DFT results

In$_{2}$GaAlP$_{2}$As$_{2}$ (Cm, #8) was studied in LDA, where its energy of mixing from In3AlP2As2 and Ga3AlP2As2 in the Cm structure equals 21.07 meV/atom.